PET-MAD-S 1.6 (machine-learned potential) gives rhombohedral VTa2NbC4 [R3m, No. 160] a lowest optical-branch frequency at the BZ center (negative for an imaginary mode) of 80.62 cm-1.